DFT results

r2SCAN+SOC run on orthorhombic WPt3 (space group No. 59) finished: density of states within about 0.2 eV of the Fermi level = 0.608 states/eV per atom
DFT-PBEsol run on tetragonal HfTiZnGa (space group No. 119), (100) face, 8.2 Å thick film finished: work function = 4.0 eV
DFT-PBEsol run on Ba3SrTa2O9 (space group P63/m), N substituting for O (5-fold site), 1 in 18 finished: theoretical widest gap near the Fermi level = 2.663 eV, theoretical gap between filled and empty levels = 0.432 eV
DFT-PBEsol run on monoclinic Cs2Al2P2S (space group No. 12), (010) face, 9.9 Å thick film finished: surface energy = 0.5 J/m2
rVV10 run on orthorhombic SrLaAgSTe2 (space group No. 63), Bi substitutional on Te, 1 in every 12 substituted (remark: doubtful) finished: theoretical widest gap near the Fermi level = 0.554 eV
DFT-PBEsol run on trigonal Mg2ZnAs2 (space group No. 156), In substitutional on Zn, 1 in every 6 substituted finished: theoretical widest gap near the Fermi level = 0.313 eV, theoretical gap between filled and empty levels = 0.000 eV
PET-OMat-S (machine-learned potential) run on triclinic In3B2As4Sb (space group No. 1), S substitutional on As (site 2 of 4), 1 in every 16 substituted finished: substitution energy = -0.7 eV
BEEF-vdW run on tetragonal Rb2PdH4 (space group No. 136), (100) face, 5.8 Å thick film finished: electron affinity = 1.9 eV
DFT-PBEsol run on orthorhombic FePd3Cu (space group No. 63), (100) face, 3.9 Å thick film finished: density of states within about 0.2 eV of the Fermi level = 0.788 states/eV per atom, largest spin moment on one atom = 3.320 μB
AM05 run on rhombohedral Y6BiO12 (space group No. 148), N substitutional on O (4-fold site), doped with 8.33% nitrogen finished: density of states within about 0.4 eV of the Fermi level = 0.037 states/eV per atom
HSE12s run on Al3As2Sb (space group P63mc), (10-10) surface, 10.7 Å film finished: electron affinity = 3.7 eV
hybrid DFT (HSE06) run on tetragonal LaCu2O4 (space group No. 88) finished: largest spin moment on one atom = 0.459 μB
MACE-MPA-0 (machine-learned potential) run on triclinic ordered CoSbTe0.25S0.75 (space group No. 1) finished: volume = 18 Å³/atom
DFT-PBEsol run on monoclinic Pd3Au2AgSn6 (space group No. 12), Ga substitutional on Sn (next to 2 Ag, 1 Au and 3 Pd), 1 in every 18 substituted finished: substitution energy = 0.1 eV
PET-OMat-S (machine-learned potential) run on tetragonal MgLa2Al (space group No. 123), Zn substitutional on Al, 1 in every 8 substituted finished: substitution energy = 0.1 eV
DFT (LDA) run on tetragonal U2Ni2In (space group No. 127), (100) face, 3.7 Å thick film finished: theoretical band gap = 0.0 eV
r2SCAN+SOC run on tetragonal Au2Sn (space group No. 139), (101) face, 6.8 Å thick film (remark: doubtful: it includes the strain energy of another functional's geometry) finished: surface energy = 0.4 J/m2
hybrid DFT (HSE06) run on orthorhombic Zr3SnN (space group No. 63) finished: density of states within about 0.4 eV of the Fermi level = 0.376 states/eV per atom
DFT-PBEsol run on monoclinic Na2Cu2ZrS4 (space group No. 12), (001) face, 13.0 Å thick film finished: surface energy = 0.3 J/m2
DFT-PBEsol run on trigonal BaFeS2O8 (space group No. 147), neutral vacant O site (3-fold site), 36 atoms per supercell finished: net spin moment of the cell = 12 μB, largest spin moment on one atom = 3.449 μB
r2SCAN+SOC run on monoclinic CuSn2Sb3 (space group No. 9) finished: density of states within about 0.4 eV of the Fermi level = 0.122 states/eV per atom
r2SCAN+rVV10 run on tetragonal VOF (vanadium(III) oxyfluoride) (space group No. 92), neutral vacant F site, 24 atoms per supercell finished: net spin moment of the cell = 17 μB, largest spin moment on one atom = 1.745 μB
DFT (r2SCAN) run on AlB2-type niobium diboride, Re substitutional on Nb, 1 in every 8 substituted finished: density of states within about 0.4 eV of the Fermi level = 0.335 states/eV per atom
hybrid DFT (HSE06) run on rhombohedral KCrSeTe (space group No. 160), (11-20) face, 3.9 Å thick film finished: largest spin moment on one atom = 3.322 μB